Computed values

amorphous In-Ga-Zn oxide (In:Ga:Zn = 2:1:2), Zn atom (bonded to 5 O; to 4 O without the defect; 2.52 Å from the defect) at interstitial H (charge +1; as a hydroxyl; nearest metals Zn at 2.4 Å, Zn at 2.5 Å, Zn at 2.5 Å, In at 2.6 Å and In at 3.0 Å) | HSE06 on r2SCAN geometries (remark: such values missed their lab check; a learned potential made the glass; includes a lasting rearrangement of the glass) | C_Q(⁶⁷Zn): -12.8 MHz
non-crystalline Ga-Zn oxide of metal composition Ga:Zn = 1:5, Zn atom (bonded to 3 O; to 4 O without the defect; 3.44 Å from the defect) at interstitial H (charge -1; as H on metal; nearest metals Zn at 1.7 Å, Zn at 1.7 Å, Ga at 2.9 Å, Zn at 3.2 Å and Zn at 3.2 Å) | LAK on r2SCAN geometries (remark: such values missed their lab check; a learned potential made the glass; usually not the lowest form at this charge) | C_Q(⁶⁷Zn): 48.2 MHz
amorphous 2:1:3 indium-gallium-zinc oxide, Zn atom (bonded to 3 O; to 4 O without the defect; 2.72 Å from the defect) at an O vacancy (charge +2; the missing O was bonded to 2 In and 2 Zn; nearest metals In at 2.3 Å, In at 2.6 Å, Zn at 2.7 Å, Zn at 3.0 Å and Zn at 3.1 Å) | LAK on r2SCAN geometries (remark: such values missed their lab check; a learned potential made the glass) | C_Q(⁶⁷Zn): 51.1 MHz
amorphous In-Zn oxide (In:Zn = 1:5), Zn atom (bonded to 4 O; 3.36 Å from the defect) at an O vacancy (charge +2; the missing O was bonded to 2 In and 2 Zn; nearest metals Zn at 2.0 Å, In at 2.4 Å, Zn at 2.6 Å, In at 2.9 Å and Zn at 3.3 Å) | HSE06 on r2SCAN geometries (remark: such values missed their lab check; a learned potential made the glass) | C_Q(⁶⁷Zn): 13.8 MHz
non-crystalline In-Zn oxide of metal composition In:Zn = 1:1, Zn atom (with a share of the trapped electrons; neighbours O at 1.93, 2.04 and 2.14 Å; nearest metal In at 2.77 Å; 3.76 Å from the defect) at interstitial H (charge -1; as a hydroxyl; nearest metals Zn at 2.5 Å, Zn at 2.7 Å, In at 2.8 Å, In at 2.8 Å and In at 3.0 Å) | LAK on r2SCAN geometries (remark: such values missed their lab check; a learned potential made the glass; it may ionize in a larger cell; metals trap two of the electrons, and in HSE06 such forms are almost never as stable as charge +1) | C_Q(⁶⁷Zn): 23.2 MHz | asymmetry η_Q of the quadrupole coupling tensor: 0.72
amorphous Ga-Zn oxide (Ga:Zn = 1:1), Zn atom (bonded to 4 O; 3.80 Å from the defect) at an O vacancy holding two H (charge +2; as one H on metal and a hydroxyl; the missing O was bonded to 2 Ga and 1 Zn; nearest metals Zn at 1.7 Å, Ga at 1.8 Å, Ga at 3.0 Å, Ga at 3.1 Å and Ga at 3.6 Å) | HSE06 on r2SCAN geometries (remark: such values missed their lab check; a learned potential made the glass; includes a lasting rearrangement of the glass) | C_Q(⁶⁷Zn): 15.3 MHz
non-crystalline In-Zn oxide of metal composition In:Zn = 1:2, Zn atom (bonded to 4 O; 3.20 Å from the defect) at interstitial H (charge -1; as H on metal; nearest metals Zn at 1.7 Å, Zn at 1.8 Å, In at 2.9 Å, Zn at 3.0 Å and Zn at 3.2 Å) | DFT (r2SCAN) (remark: such values missed their lab check; a learned potential made the glass; usually not the lowest form at this charge) | C_Q(⁶⁷Zn): 44.4 MHz | asymmetry η_Q of the quadrupole coupling tensor: 0.39
non-crystalline In-Zn oxide of metal composition In:Zn = 1:3, Zn atom (bonded to 5 O; to 4 O without the defect; 2.71 Å from the defect) at interstitial H (charge -1; as a hydroxyl; nearest metals Zn at 2.2 Å, Zn at 2.4 Å, Zn at 2.5 Å, Zn at 2.5 Å and Zn at 2.6 Å) | LAK on r2SCAN geometries (remark: such values missed their lab check; a learned potential made the glass; it may ionize in a larger cell; metals trap two of the electrons, and in HSE06 such forms are almost never as stable as charge +1) | C_Q(⁶⁷Zn): 16.7 MHz
amorphous 5:1:6 indium-gallium-zinc oxide, Zn atom (bonded to 4 O; 2.81 Å from the defect) at an O vacancy (charge +2; the missing O was bonded to 2 In and 2 Zn; nearest metals Zn at 2.1 Å, In at 2.2 Å, In at 2.6 Å, Zn at 2.8 Å and Zn at 3.1 Å) | HSE06 on r2SCAN geometries (remark: such values missed their lab check; a learned potential made the glass) | C_Q(⁶⁷Zn): 44.8 MHz
non-crystalline Ga-Zn oxide of metal composition Ga:Zn = 2:1, Zn atom (bonded to 4 O; 3.13 Å from the defect) at interstitial H (charge -1; as H on metal; nearest metals Zn at 1.6 Å, Zn at 1.7 Å, Zn at 2.8 Å, Ga at 3.0 Å and Zn at 3.1 Å) | LAK on r2SCAN geometries (remark: such values missed their lab check; a learned potential made the glass; usually not the lowest form at this charge) | C_Q(⁶⁷Zn): 23.0 MHz
non-crystalline Ga-Zn oxide of metal composition Ga:Zn = 1:2, Zn atom (with a share of the trapped electrons; neighbours O at 1.94, 1.99 and 2.11 Å; nearest metal Ga at 2.40 Å; 1.74 Å from the defect) at an O vacancy with one H 3.8 Å away (charge -1; as H on metal; the missing O was bonded to 2 Ga and 1 Zn; the metals nearest to the vacant site are Zn at 1.7 Å, Ga at 1.8 Å, Zn at 2.1 Å, Zn at 2.4 Å and Zn at 2.8 Å) | LAK on r2SCAN geometries (remark: such values missed their lab check; a learned potential made the glass; metals trap two of the electrons, and in HSE06 such forms are almost never as stable as charge +1) | C_Q(⁶⁷Zn): 18.9 MHz | asymmetry η_Q of the quadrupole coupling tensor: 0.83
amorphous In-Zn oxide (In:Zn = 2:1), Zn atom (bonded to 4 O; 3.44 Å from the defect) at an O vacancy (charge 0; the missing O was bonded to 3 In and 1 Zn; nearest metals In at 1.7 Å, In at 2.2 Å, Zn at 2.3 Å, In at 2.7 Å and Zn at 3.4 Å) | LAK on r2SCAN geometries (remark: such values missed their lab check; a learned potential made the glass; it may ionize in a larger cell) | C_Q(⁶⁷Zn): 27.1 MHz
amorphous In-Ga-Zn oxide (In:Ga:Zn = 1:3:6), Zn atom (bonded to 5 O at 1.97 to 2.14 Å), defect-free, quenched sample 5 | r2SCAN with semicore states (remark: such values missed their lab check; a learned potential made the glass) | C_Q(⁶⁷Zn): 6.6 MHz
amorphous In-Ga-Zn oxide (In:Ga:Zn = 3:1:2), Zn atom (bonded to 4 O; 3.18 Å from the defect) at an O vacancy holding one H (charge -1; as H on metal; the missing O was bonded to 3 In and 1 Ga; nearest metals In at 2.0 Å, Ga at 2.1 Å, In at 2.2 Å, In at 2.2 Å and Zn at 3.3 Å) | DFT (r2SCAN) (remark: such values missed their lab check; a learned potential made the glass; it may ionize in a larger cell; metals trap two of the electrons, and in HSE06 such forms are almost never as stable as charge +1) | C_Q(⁶⁷Zn): 13.6 MHz | asymmetry η_Q of the quadrupole coupling tensor: 0.51
amorphous 3:1:1 indium-gallium-zinc oxide, Zn atom (bonded to 4 O; 3.66 Å from the defect) at interstitial H (charge -1; as H on metal; nearest metals Zn at 1.6 Å, In at 2.3 Å, In at 2.6 Å, Zn at 3.7 Å and Ga at 3.7 Å) | HSE06 on r2SCAN geometries (remark: such values missed their lab check; a learned potential made the glass; usually not the lowest form at this charge; includes a lasting rearrangement of the glass) | C_Q(⁶⁷Zn): -32.9 MHz
amorphous 1:4:1 indium-gallium-zinc oxide, Zn atom (bonded to 4 O; 2.44 Å from the defect) at interstitial H (charge -1; as a hydroxyl; nearest metals Zn at 2.4 Å, Ga at 2.5 Å, In at 2.6 Å, Zn at 2.7 Å and Zn at 2.7 Å) | HSE06 on r2SCAN geometries (remark: such values missed their lab check; a learned potential made the glass; it may ionize in a larger cell; metals trap two of the electrons, and in HSE06 such forms are almost never as stable as charge +1) | C_Q(⁶⁷Zn): -45.6 MHz